Relaxed structures from a DFT study of C on O's site next to Hf on Si's site in SiO2 (P3221)

They can include metastable forms and reference structures, such as a clean host or a free molecule. Learned potentials proposed many of the starting structures, and made any amorphous part.

A periodic cell (CHfO95Si47, charge +1, net moment 1 μB), relaxed in HSE06:
144
Lattice="-12.4556 4.3147 0 -2.4911 -12.9442 0 7.4733 4.3147 10.9336" pbc="T T T"
Si -6.217 -2.171 0.04
Si -11.196 -2.048 0.012
Si -3.467 -6.321 0.229
O -12.241 2.906 0.519
O -4.766 -10.434 0.67
O -12.199 -6.163 0.679
O -7.203 -6.075 0.695
O -9.845 -1.698 0.811
O -7.304 2.525 0.756
O -4.845 -1.88 0.869
O -12.249 -2.785 0.996
O -9.86 1.817 1.029
O -4.774 1.774 1.006
O -2.269 -11.09 1.114
O -9.69 -6.895 1.08
O -7.368 -2.567 1.082
O -2.208 -2.392 1.132
O -4.684 -6.801 1.169
O -2.175 -5.942 1.247
Si -11.293 2.199 1.646
Si -3.708 -10.892 1.798
Si -11.127 -6.666 1.774
Si -6.122 -6.463 1.821
Si -6.152 2.062 1.781
Si -8.743 -2.234 1.857
Si -3.665 -2.123 1.876
Si -0.985 -6.87 2.048
O 0.298 -3.395 2.094
O -1.685 -8.265 2.435
O -11.651 -8.038 2.435
O -6.618 0.685 2.466
O -1.68 0.666 2.487
O -6.642 -7.733 2.647
O -9.271 -3.575 2.564
O -3.762 -3.574 2.694
O -5.901 -5.178 2.792
Hf -1.418 -3.883 2.815
O -10.963 -5.559 2.932
O 1.373 -1.132 2.902
O -5.891 3.207 2.879
O -3.661 -9.805 2.994
O -8.482 -1.107 2.972
O -3.522 -1.028 3.017
C -0.562 -5.744 3.432
Si -7.544 0.035 3.608
Si -10.114 4.28 3.576
Si -2.636 -8.757 3.654
Si -7.55 -8.605 3.655
Si -10.031 -4.473 3.658
Si -4.961 -4.251 3.689
Si -2.593 0.12 3.698
O 1.399 1.088 4.245
O -3.448 -7.522 4.296
O 0.428 -5.598 4.347
O -8.481 1.149 4.282
O -3.579 1.22 4.311
O -8.63 -7.688 4.413
O -5.833 -3.09 4.353
O -1.27 -2.969 4.457
O -8.93 -5.131 4.624
O -11.009 -3.618 4.597
O -6.559 -0.594 4.714
O -9.196 3.628 4.726
O -1.729 -9.398 4.817
O -4.104 -5.06 4.769
O -4.068 3.72 4.766
O -1.683 -0.466 4.891
Si 1.188 -6.589 5.42
Si 1.283 2.155 5.444
Si -8.676 2.273 5.416
Si -8.626 -6.467 5.46
Si -3.628 -6.441 5.478
Si -6.151 -1.946 5.471
Si -3.662 2.339 5.476
Si -1.231 -1.843 5.614
O -9.896 -1.665 6.045
O -7.175 -6.283 6.123
O 2.718 2.358 6.132
O -2.247 -6.121 6.226
O -2.231 2.499 6.191
O -7.285 2.573 6.17
O -4.809 -1.675 6.306
O 0.221 -1.665 6.289
O -7.367 -2.381 6.436
O 2.691 -2.569 6.479
O -4.701 -6.945 6.563
O 0.24 1.663 6.567
O -4.763 1.921 6.571
O -7.211 6.189 6.619
O 0.211 -6.88 6.657
O -2.284 -2.309 6.736
Si -8.773 -2.058 7.172
Si -6.12 -6.66 7.273
Si 1.348 -2.246 7.299
Si -1.169 1.968 7.282
Si 3.797 2.083 7.287
Si -6.191 2.155 7.275
Si -1.2 -6.578 7.364
Si -3.735 -2.159 7.407
O 3.243 -7.746 7.908
O -4.195 -3.575 8.004
O 0.822 -3.62 7.953
O -1.663 0.588 7.956
O -6.617 0.786 7.999
O -1.705 -7.935 8.057
O 3.429 0.77 8.147
O -4.086 4.974 8.091
O -6.02 -5.43 8.303
O 3.87 -5.196 8.285
O 3.839 3.372 8.257
O -1 3.103 8.417
O -6.098 3.327 8.387
O -1.041 -5.405 8.458
O 1.703 -1.197 8.48
O -3.636 -1.062 8.58
Si 2.271 -8.471 8.968
Si -5.082 -4.379 9.081
Si -0.111 -4.257 9.102
Si -7.509 0.032 9.103
Si -2.597 0.028 9.148
Si -0.092 4.215 9.141
Si 2.565 -0.058 9.222
Si -5.132 4.36 9.15
O 1.354 -7.363 9.675
O -1.031 -3.103 9.744
O -3.438 1.261 9.733
O -6.035 5.535 9.813
O -6.037 -3.396 9.912
O -1.037 5.235 9.942
O -6.574 -0.873 10.033
O 1.528 0.923 9.971
O -4.082 -5.138 10.08
O 4.299 -3.181 10.103
O 5.611 3.73 10.133
O 0.909 3.488 10.18
O 0.814 -4.878 10.275
O 3.576 -0.676 10.347
O -1.682 -0.624 10.307
O -4.35 3.625 10.351
Si 6.283 2.462 10.82
Si 1.279 -6.297 10.88
Si -6.148 -2.142 10.912
Si -1.163 -2.02 10.928
Si -1.205 6.499 10.925

A periodic cell (CHfO95Si47, net moment 2 μB), relaxed in HSE06:
144
Lattice="-12.4556 4.3147 0 -2.4911 -12.9442 0 7.4733 4.3147 10.9336" pbc="T T T"
Si -13.644 -6.374 0.007
Si -1.166 -1.977 0.016
Si -6.109 -2.08 0.052
Si -11.173 -2.014 0.09
O -2.228 -6.451 0.439
O -12.158 2.776 0.539
O -4.725 -10.427 0.632
O -12.231 -6.081 0.723
O -7.266 -6.11 0.704
O -7.147 2.561 0.673
O -9.728 -1.762 0.754
O -4.677 -1.82 0.764
O -2.262 -11.161 1.12
O -9.75 -6.886 1.093
O -4.767 -6.876 1.052
O -4.699 1.784 1.064
O -9.657 1.983 1.054
O -12.221 -2.486 1.229
O -7.213 -2.5 1.152
O -2.112 -2.455 1.262
Si -11.125 2.203 1.648
Si -1.309 -6.798 1.715
Si -3.707 -10.915 1.786
Si -11.156 -6.583 1.817
Si -6.16 -6.554 1.793
Si -8.643 -2.232 1.849
Si -6.106 2.065 1.802
Si -3.597 -2.217 1.899
O -11.711 0.795 2.123
O -1.701 -8.202 2.405
O -11.682 -7.932 2.517
O -6.618 0.711 2.517
O -1.728 0.665 2.475
O -6.635 -7.887 2.556
O -9.135 -3.589 2.561
O -4.004 -3.625 2.566
O -1.556 -5.66 2.814
O -10.958 -5.448 2.937
O -5.952 -5.368 2.865
O -8.507 -1.064 2.947
O 1.404 -1.102 2.908
O -5.956 3.207 2.93
O -3.642 -9.81 2.961
O -3.545 -1.071 3.036
Hf -0.543 -4.137 3.409
Si -2.644 -8.727 3.611
Si -4.997 -4.324 3.632
Si -7.55 0.023 3.644
Si -10.116 4.307 3.632
Si -7.581 -8.591 3.652
Si -10.051 -4.335 3.658
Si -2.661 0.122 3.676
O -3.526 -7.564 4.29
O -8.578 -7.516 4.317
O -5.912 -3.191 4.315
O -3.632 1.271 4.257
O -11.048 -3.316 4.398
O -1.497 -2.82 4.42
O -8.474 1.126 4.36
O 1.375 1.056 4.357
O -9.163 3.625 4.738
O -1.73 -9.382 4.764
O -4.116 -5.059 4.764
O -9.083 -4.999 4.766
C 0.775 -4.968 4.838
O -6.644 -0.705 4.762
O -4.182 3.737 4.835
O -1.755 -0.338 4.94
Si -3.635 -6.44 5.443
Si -6.093 -2.056 5.441
Si -8.655 -6.384 5.465
Si 1.247 2.206 5.478
Si -8.676 2.277 5.468
Si -3.718 2.333 5.475
Si 1.364 -6.505 5.561
Si -1.297 -1.746 5.588
O -2.192 -6.21 6.135
O -4.688 -1.694 6.144
O 0.227 -1.678 6.114
O -7.22 -6.185 6.167
O -9.613 -2.011 6.167
O -2.296 2.538 6.205
O 2.682 2.469 6.155
O -7.29 2.572 6.231
O 2.673 -2.516 6.539
O -4.711 -6.886 6.565
O -7.104 -2.628 6.564
O -4.793 1.828 6.568
O 0.184 1.756 6.608
O -7.254 6.123 6.57
O 0.308 -6.968 6.701
O -2.205 -2.194 6.84
Si 1.256 -2.213 7.241
Si -6.128 -6.593 7.284
Si -1.152 -6.64 7.301
Si -8.53 -2.412 7.277
Si -1.236 2.042 7.318
Si -6.194 2.1 7.317
Si 3.772 2.058 7.266
Si -3.72 -2.112 7.363
O 0.738 -3.578 7.923
O -4.181 -3.535 7.941
O -1.669 -7.987 8.008
O -9.015 -3.754 8.026
O -6.667 0.734 8.026
O -1.768 0.696 8.026
O 3.316 0.703 8.004
O -4.122 5.032 8.071
O -8.425 -1.222 8.345
O 3.885 3.247 8.348
O -5.979 -5.392 8.351
O -1.058 -5.438 8.378
O 1.416 -1.079 8.379
O -6.026 3.262 8.423
O -3.745 -1.004 8.533
O -1.051 3.176 8.454
Si 2.348 -8.627 9.075
Si -5.054 -4.287 9.066
Si -0.141 -4.302 9.067
Si -7.604 -0.056 9.075
Si 2.394 -0.025 9.105
Si -0.085 4.267 9.142
Si -2.689 0.033 9.178
Si -5.095 4.348 9.162
O 1.44 -7.449 9.69
O 3.743 -3.371 9.691
O -5.995 -3.234 9.844
O -1.075 -3.213 9.795
O 1.502 1.051 9.901
O -3.574 1.151 9.908
O -0.991 5.389 9.854
O -6.036 5.458 9.87
O -4.018 -4.979 10.089
O 3.354 -0.793 10.147
O 0.818 -4.969 10.185
O -6.678 -0.705 10.227
O -1.725 -0.704 10.241
O 0.884 3.578 10.236
O -4.199 3.648 10.303
O 5.628 3.625 10.29
Si 3.743 -2.207 10.806
Si 1.318 -6.344 10.861
Si -1.213 -2.072 10.923
Si -1.083 6.633 10.872

A periodic cell (CHfO95Si47, charge +1, net moment 1 μB), relaxed in DD-r2SCAN (41.7% exact exchange):
144
Lattice="-12.2604 4.2471 0 -2.4521 -12.7414 0 7.3562 4.2471 10.7833" pbc="T T T"
Si -8.503 -6.211 0.002
Si -6.147 -2.084 0.036
Si -3.418 -6.166 0.247
O -12.023 2.86 0.517
O -4.653 -10.264 0.63
O -11.975 -6.095 0.649
O -7.057 -5.969 0.651
O -9.644 -1.675 0.747
O -7.151 2.473 0.696
O -4.753 -1.798 0.793
O -12.029 -2.725 1.004
O -2.202 -10.945 1.142
O -9.499 -6.786 1.116
O -7.211 -2.548 1.123
O -2.176 -2.325 1.133
O -9.675 1.778 1.061
O -4.656 1.757 1.067
O -4.581 -6.7 1.202
O -2.12 -5.797 1.248
Si -11.116 2.128 1.645
Si -3.647 -10.746 1.779
Si -10.949 -6.603 1.766
Si -6.034 -6.393 1.8
Si -8.61 -2.232 1.832
Si -3.636 -2.072 1.841
Si -6.066 2.002 1.77
Si -0.956 -6.768 2.039
O 0.275 -3.398 2.027
O -1.697 -8.138 2.372
O -11.493 -7.973 2.386
O -6.567 0.625 2.4
O -1.692 0.62 2.433
O -9.178 -3.573 2.475
O -6.586 -7.679 2.554
O -3.763 -3.529 2.613
Hf -1.447 -3.854 2.741
O -5.856 -5.152 2.812
O -10.832 -5.531 2.947
O 1.315 -1.166 2.916
O -5.874 3.112 2.902
O -3.625 -9.684 2.982
O -8.397 -1.141 2.978
O -3.522 -1.027 3.014
C -0.583 -5.674 3.436
Si -9.992 4.2 3.544
Si -2.623 -8.613 3.604
Si -7.486 -8.475 3.611
Si -9.923 -4.406 3.612
Si -4.925 -4.179 3.642
Si -7.48 0.027 3.564
Si -2.592 0.122 3.659
O -3.43 -7.374 4.212
O 1.347 1.102 4.166
O -8.401 1.161 4.195
O -3.558 1.241 4.233
O -8.528 -7.505 4.325
O 0.395 -5.447 4.341
O -5.79 -3.012 4.273
O -1.3 -2.882 4.346
O -10.891 -3.508 4.491
O -8.83 -4.986 4.615
O -4.044 -4.935 4.727
O -6.503 -0.545 4.692
O -9.089 3.604 4.719
O -4.053 3.702 4.742
O -1.71 -9.208 4.769
O -1.689 -0.425 4.86
Si 1.175 -6.446 5.36
Si -8.482 -6.325 5.398
Si -3.56 -6.314 5.404
Si -6.052 -1.89 5.408
Si 1.279 2.151 5.37
Si -8.536 2.251 5.355
Si -3.6 2.329 5.41
Si -1.204 -1.808 5.526
O -9.7 -1.618 5.946
O -7.017 -6.152 6.002
O 2.726 2.331 6.01
O -7.118 2.525 6.039
O -2.166 -6.027 6.109
O -2.152 2.472 6.062
O -4.678 -1.644 6.173
O 0.257 -1.649 6.16
O -7.209 -2.331 6.419
O -4.589 -6.823 6.51
O 2.701 -2.528 6.462
O 0.282 1.66 6.52
O -4.639 1.895 6.542
O 0.258 -6.758 6.624
O -7.047 6.103 6.587
O -2.202 -2.297 6.673
Si -8.632 -2.028 7.098
Si -6.02 -6.569 7.175
Si 1.326 -2.229 7.212
Si -1.146 1.928 7.182
Si 3.748 2.03 7.195
Si -6.085 2.1 7.182
Si -1.173 -6.494 7.273
Si -3.66 -2.157 7.295
O 3.144 -7.647 7.775
O -4.159 -3.567 7.846
O 0.772 -3.597 7.826
O -1.662 0.553 7.819
O -1.697 -7.856 7.909
O -6.534 0.727 7.856
O -4.077 4.855 7.919
O 3.353 0.701 7.991
O 3.778 -5.139 8.24
O 3.742 3.273 8.204
O -5.951 -5.398 8.255
O -1.039 3.035 8.334
O -6.054 3.236 8.317
O -1.072 -5.353 8.389
O 1.622 -1.205 8.416
O -3.595 -1.093 8.483
Si 2.194 -8.333 8.859
Si -5.048 -4.289 8.962
Si -0.152 -4.19 8.989
Si -2.588 0.024 9.017
Si -7.418 0.057 9.001
Si -0.161 4.182 9.008
Si -5.09 4.295 9.019
Si 2.473 -0.038 9.101
O 1.285 -7.22 9.539
O -1.057 -3.022 9.591
O -3.432 1.259 9.559
O -6.007 -3.251 9.691
O -1.099 5.267 9.701
O -5.966 5.484 9.661
O 1.452 1.005 9.756
O 4.216 -3.027 9.921
O -4.081 -4.947 10.043
O -6.503 -0.768 10.001
O 5.517 3.727 10.027
O 0.779 3.52 10.123
O 0.763 -4.769 10.176
O -1.687 -0.577 10.198
O -4.29 3.604 10.217
O 3.448 -0.586 10.278
Si 1.257 -6.176 10.75
Si 6.186 2.456 10.681
Si -6.055 -2.08 10.774
Si -3.658 2.251 10.779
Si -1.201 6.448 10.776

A periodic cell (CHfO95Si47, net moment 2 μB), relaxed in DD-r2SCAN (41.7% exact exchange):
144
Lattice="-12.2604 4.2471 0 -2.4521 -12.7414 0 7.3562 4.2471 10.7833" pbc="T T T"
Si -13.417 -6.255 0.008
Si -1.129 -1.933 0.029
Si -10.984 -1.968 0.089
Si -5.998 -2.02 0.053
O -2.151 -6.334 0.413
O -11.919 2.722 0.512
O -4.6 -10.275 0.597
O -6.982 2.519 0.633
O -11.99 -5.987 0.676
O -7.094 -6.02 0.657
O -4.555 -1.789 0.723
O -9.53 -1.742 0.711
O -2.175 -10.999 1.142
O -9.544 -6.766 1.133
O -4.634 -6.785 1.086
O -4.576 1.757 1.104
O -9.451 1.928 1.076
O -7.051 -2.476 1.169
O -11.993 -2.448 1.243
O -2.032 -2.418 1.292
Si -10.923 2.129 1.628
Si -1.272 -6.713 1.695
Si -3.627 -10.773 1.768
Si -10.97 -6.499 1.799
Si -6.043 -6.481 1.775
Si -8.492 -2.234 1.823
Si -5.997 2.01 1.791
Si -3.527 -2.19 1.885
O -11.528 0.729 2.054
O -1.688 -8.113 2.345
O -11.52 -7.85 2.445
O -1.705 0.613 2.427
O -6.553 -7.812 2.49
O -9.009 -3.594 2.482
O -3.954 -3.592 2.519
O -6.536 0.658 2.458
O -1.548 -5.613 2.807
O -10.831 -5.397 2.946
O -5.875 -5.324 2.867
O -8.39 -1.104 2.948
O 1.369 -1.141 2.901
O -5.901 3.122 2.937
O -3.597 -9.697 2.954
O -3.52 -1.065 3.025
Hf -0.57 -4.058 3.349
Si -2.618 -8.594 3.564
Si -7.493 -8.455 3.61
Si -9.929 -4.262 3.609
Si -4.939 -4.257 3.595
Si -7.459 0.013 3.601
Si -2.639 0.127 3.636
Si -9.981 4.232 3.581
O -3.496 -7.423 4.204
O -8.464 -7.348 4.227
O -5.849 -3.115 4.239
O -3.588 1.296 4.176
O -10.894 -3.189 4.284
O -1.507 -2.721 4.334
O -8.378 1.133 4.266
O 1.328 1.07 4.261
O -1.711 -9.198 4.733
O -4.061 -4.948 4.738
O -6.561 -0.659 4.743
O -9.038 3.604 4.708
O -8.987 -4.875 4.751
C 0.756 -4.807 4.818
O -4.148 3.717 4.812
O -1.751 -0.29 4.912
Si -8.51 -6.254 5.397
Si -3.565 -6.331 5.372
Si -5.989 -2.006 5.381
Si 1.243 2.186 5.404
Si -8.532 2.255 5.394
Si -3.646 2.323 5.409
Si 1.361 -6.359 5.477
Si -1.268 -1.694 5.519
O -7.064 -6.064 6.047
O -2.116 -6.124 6.026
O -9.415 -1.973 6.046
O -4.571 -1.67 6.036
O 0.255 -1.643 6.01
O 2.689 2.422 6.039
O -7.128 2.518 6.103
O -2.216 2.519 6.095
O -4.601 -6.791 6.507
O -6.951 -2.584 6.528
O 2.668 -2.475 6.49
O -4.667 1.793 6.523
O -7.089 6.017 6.527
O 0.352 -6.855 6.628
O 0.224 1.724 6.55
O -2.131 -2.174 6.775
Si 1.24 -2.2 7.15
Si -1.112 -6.568 7.2
Si -6.026 -6.512 7.183
Si -8.393 -2.399 7.187
Si -6.087 2.033 7.217
Si -1.204 1.994 7.221
Si 3.728 1.988 7.173
Si -3.645 -2.111 7.264
O 0.701 -3.562 7.788
O -4.126 -3.53 7.799
O -1.637 -7.92 7.861
O -8.913 -3.74 7.883
O 3.246 0.626 7.851
O -6.586 0.663 7.872
O -1.765 0.652 7.885
O -4.105 4.911 7.912
O 3.927 -5.496 8.287
O -5.9 -5.357 8.283
O -1.059 -5.403 8.303
O 1.36 -1.105 8.314
O 3.799 3.133 8.29
O -5.97 3.16 8.349
O -3.698 -1.039 8.448
O -1.048 3.091 8.381
Si -4.997 -4.221 8.947
Si 2.284 -8.508 8.963
Si -0.162 -4.247 8.951
Si -7.514 -0.062 8.955
Si 2.329 -0.028 8.985
Si -0.097 4.204 9.017
Si -5.048 4.269 9.036
Si -2.666 0.025 9.054
O 1.39 -7.323 9.549
O 3.672 -3.271 9.531
O -1.086 -3.147 9.646
O -5.932 -3.14 9.663
O 1.459 1.093 9.714
O -3.546 1.154 9.746
O -5.967 5.392 9.721
O -0.986 5.365 9.658
O -3.981 -4.846 10.012
O 0.796 -4.869 10.079
O -6.598 -0.656 10.128
O -1.704 -0.664 10.132
O 3.27 -0.738 10.066
O -4.14 3.62 10.178
O 0.847 3.577 10.151
O 5.537 3.6 10.189
Si 1.314 -6.236 10.725
Si 3.702 -2.149 10.67
Si -1.045 6.554 10.724
Si -1.174 -2.024 10.781

A periodic cell (CHfO95Si47, charge +1, net moment 1 μB), relaxed in r2SCAN:
144
Lattice="-12.2978 4.2601 0 -2.4596 -12.7802 0 7.3787 4.2601 10.8319" pbc="T T T"
Si -6.163 -2.063 0.027
Si -3.431 -6.171 0.247
O -12.028 2.867 0.515
O -4.637 -10.279 0.616
O -11.984 -6.114 0.631
O -7.058 -5.979 0.629
O -9.635 -1.675 0.72
O -7.14 2.49 0.666
O -4.739 -1.763 0.75
O -12.033 -2.745 1.029
O -9.502 -6.832 1.136
O -2.169 -2.335 1.132
O -9.67 1.773 1.102
O -4.639 1.757 1.109
O -2.18 -10.998 1.171
O -4.579 -6.742 1.224
O -2.11 -5.806 1.243
O -7.192 -2.562 1.156
Si -11.135 2.124 1.669
Si -3.648 -10.786 1.79
Si -10.973 -6.644 1.773
Si -6.055 -6.436 1.805
Si -8.623 -2.253 1.838
Si -3.647 -2.081 1.835
Si -6.083 1.995 1.779
O 0.291 -3.434 2.043
Si -0.945 -6.789 2.061
O -1.697 -8.178 2.375
O -11.529 -8.03 2.383
O -6.604 0.596 2.384
O -1.7 0.599 2.427
O -6.618 -7.751 2.529
O -9.2 -3.621 2.451
O -3.799 -3.56 2.592
Hf -1.454 -3.869 2.748
O -5.908 -5.201 2.852
O -5.934 3.097 2.948
O -3.647 -9.725 3.016
O -10.875 -5.576 2.98
O -8.452 -1.166 3.018
O 1.3 -1.183 2.965
O -3.557 -1.044 3.04
C -0.594 -5.683 3.466
Si -2.637 -8.631 3.626
Si -7.529 -8.508 3.628
Si -9.958 -4.423 3.621
Si -7.523 0.026 3.58
Si -10.031 4.217 3.572
Si -4.963 -4.193 3.653
Si -2.609 0.117 3.673
O -3.466 -7.374 4.209
O 1.337 1.131 4.174
O -8.456 1.184 4.191
O -3.588 1.254 4.235
O -8.573 -7.502 4.324
O -5.847 -3.006 4.258
O 0.379 -5.427 4.387
O -1.308 -2.894 4.361
O -10.953 -3.501 4.47
O -8.86 -4.962 4.666
O -6.535 -0.515 4.735
O -1.718 -9.2 4.822
O -4.068 -4.914 4.773
O -9.119 3.646 4.775
O -4.078 3.732 4.785
O -1.695 -0.414 4.894
Si 1.185 -6.461 5.384
Si -8.498 -6.328 5.426
Si -3.567 -6.316 5.427
Si -6.069 -1.887 5.425
Si 1.293 2.177 5.404
Si -8.552 2.268 5.384
Si -3.603 2.341 5.435
Si -1.199 -1.812 5.554
O -7.007 -6.155 6.008
O -9.709 -1.612 5.956
O 2.766 2.362 6.022
O -7.103 2.538 6.04
O -2.146 -6.028 6.11
O -2.129 2.491 6.062
O -4.661 -1.649 6.162
O 0.286 -1.647 6.17
O 2.744 -2.544 6.523
O -7.207 -2.353 6.471
O -4.573 -6.848 6.566
O 0.313 1.665 6.582
O -4.619 1.88 6.599
O -7.037 6.115 6.646
O 0.281 -6.796 6.67
O -2.179 -2.326 6.725
Si -8.654 -2.048 7.132
Si -6.03 -6.598 7.209
Si -1.146 1.928 7.216
Si 3.77 2.023 7.235
Si -6.092 2.088 7.215
Si -1.175 -6.526 7.3
Si -3.666 -2.182 7.319
Si 1.338 -2.248 7.251
O 3.141 -7.703 7.781
O 0.772 -3.642 7.837
O -1.674 0.531 7.835
O -1.716 -7.91 7.912
O -4.179 -3.61 7.853
O -6.555 0.692 7.865
O -4.088 4.834 7.924
O 3.36 0.66 7.997
O -5.994 -5.438 8.326
O 3.769 -5.178 8.305
O 3.737 3.251 8.287
O -1.096 -5.391 8.447
O -1.08 3.033 8.395
O -6.089 3.22 8.377
O 1.597 -1.229 8.487
O -3.631 -1.115 8.527
Si 2.195 -8.363 8.907
Si -5.082 -4.296 9.003
Si -0.162 -4.21 9.028
Si -7.452 0.06 9.044
Si -0.191 4.206 9.044
Si -2.613 0.019 9.051
Si 2.462 -0.035 9.142
Si -5.107 4.302 9.055
O 1.271 -7.233 9.577
O -1.079 -3.019 9.606
O -3.471 1.271 9.576
O -6.058 -3.227 9.696
O -1.14 5.323 9.705
O -5.993 5.516 9.674
O 1.43 1.044 9.76
O 4.199 -3.002 9.925
O -4.109 -4.915 10.127
O -6.527 -0.725 10.09
O 5.56 3.775 10.091
O 0.76 -4.764 10.242
O 0.753 3.577 10.194
O -1.705 -0.562 10.259
O -4.295 3.638 10.281
O 3.438 -0.551 10.354
Si 6.222 2.472 10.723
Si 1.27 -6.187 10.807
Si -6.069 -2.074 10.824
Si -1.148 -1.968 10.829
Si -3.658 2.263 10.824
Si -1.202 6.488 10.825

A periodic cell (CHfO95Si47, net moment 2 μB), relaxed in r2SCAN:
144
Lattice="-12.2978 4.2601 0 -2.4596 -12.7802 0 7.3787 4.2601 10.8319" pbc="T T T"
Si -13.453 -6.264 0.005
Si -6.018 -2.012 0.045
Si -1.127 -1.939 0.028
Si -11.014 -1.967 0.083
O -2.132 -6.314 0.409
O -11.932 2.713 0.506
O -4.586 -10.293 0.585
O -7.087 -6.027 0.637
O -6.97 2.535 0.605
O -12 -5.995 0.653
O -4.55 -1.783 0.694
O -9.536 -1.74 0.686
O -4.618 -6.807 1.124
O -4.561 1.752 1.138
O -9.444 1.926 1.114
O -2.155 -11.045 1.168
O -9.545 -6.791 1.163
O -7.05 -2.499 1.191
O -12.006 -2.468 1.264
O -2.026 -2.445 1.306
Si -10.941 2.116 1.647
Si -1.266 -6.732 1.708
Si -3.629 -10.814 1.78
Si -10.999 -6.527 1.806
Si -6.059 -6.513 1.788
Si -8.515 -2.256 1.828
Si -6.013 2.004 1.797
Si -3.542 -2.21 1.885
O -11.533 0.691 2.067
O -1.698 -8.154 2.338
O -11.56 -7.903 2.429
O -6.565 0.629 2.442
O -1.71 0.587 2.42
O -6.58 -7.874 2.471
O -9.045 -3.638 2.464
O -3.994 -3.628 2.503
O -1.549 -5.641 2.851
O -5.931 -5.365 2.916
O 1.351 -1.162 2.938
O -3.62 -9.743 2.991
O -10.896 -5.431 2.984
O -8.439 -1.133 2.983
O -3.555 -1.084 3.047
O -5.954 3.113 2.972
Hf -0.558 -4.075 3.372
Si -2.635 -8.614 3.582
Si -7.531 -8.487 3.623
Si -9.975 -4.276 3.624
Si -4.98 -4.269 3.616
Si -7.498 0.01 3.614
Si -2.655 0.119 3.648
Si -10.023 4.248 3.596
O -8.505 -7.353 4.225
O -3.533 -7.427 4.203
O -5.904 -3.109 4.245
O -3.615 1.304 4.179
O -10.947 -3.176 4.283
O -1.527 -2.735 4.344
O 1.314 1.099 4.258
O -8.435 1.152 4.254
O -1.712 -9.188 4.777
O -9.023 -4.865 4.792
O -4.083 -4.933 4.783
O -6.587 -0.629 4.787
O -9.069 3.645 4.751
O -4.168 3.744 4.847
C 0.755 -4.799 4.862
O -1.754 -0.282 4.941
Si -8.528 -6.264 5.42
Si -3.572 -6.337 5.395
Si -6.006 -1.997 5.411
Si 1.259 2.211 5.428
Si -8.553 2.27 5.412
Si -3.649 2.333 5.432
Si 1.373 -6.362 5.501
Si -1.264 -1.704 5.541
O -2.099 -6.129 6.031
O -4.557 -1.668 6.04
O 0.28 -1.643 6.017
O 2.729 2.446 6.046
O -7.058 -6.063 6.051
O -9.416 -1.965 6.05
O -7.118 2.53 6.096
O -2.195 2.541 6.099
O 2.704 -2.494 6.541
O -4.589 -6.821 6.559
O -6.946 -2.583 6.594
O 0.254 1.727 6.601
O -4.651 1.781 6.576
O -7.08 6.021 6.579
O 0.378 -6.884 6.677
O -2.111 -2.203 6.82
Si -1.111 -6.595 7.231
Si -6.04 -6.541 7.214
Si -8.417 -2.405 7.228
Si 1.251 -2.219 7.182
Si -6.1 2.023 7.243
Si 3.75 1.983 7.207
Si -3.647 -2.134 7.291
Si -1.2 1.996 7.252
O -4.142 -3.573 7.809
O 0.704 -3.604 7.804
O -1.648 -7.969 7.873
O -8.943 -3.773 7.902
O -6.615 0.633 7.878
O -1.77 0.631 7.898
O 3.252 0.598 7.861
O -4.127 4.894 7.915
O -5.94 -5.395 8.349
O 3.897 -5.519 8.358
O -1.084 -5.435 8.362
O 1.342 -1.128 8.374
O -6.016 3.147 8.402
O -1.078 3.089 8.439
O 3.798 3.119 8.356
O -3.721 -1.064 8.498
Si 2.288 -8.537 9.01
Si -0.171 -4.262 8.994
Si -5.025 -4.233 8.987
Si -7.553 -0.056 8.999
Si 2.32 -0.023 9.023
Si -2.683 0.025 9.089
Si -0.114 4.225 9.056
Si -5.078 4.278 9.068
O 1.377 -7.336 9.582
O 3.673 -3.246 9.566
O -5.977 -3.131 9.68
O -1.109 -3.14 9.671
O 1.432 1.125 9.719
O -6.012 5.422 9.733
O -1.019 5.407 9.673
O -3.583 1.172 9.759
O 0.797 -4.861 10.147
O -4 -4.825 10.086
O 3.269 -0.698 10.144
O -6.623 -0.629 10.192
O -1.71 -0.636 10.199
O 0.835 3.625 10.222
O -4.158 3.657 10.237
O 5.566 3.64 10.26
Si 3.722 -2.128 10.729
Si 1.326 -6.248 10.78
Si -1.17 -2.018 10.831
Si -1.043 6.588 10.772
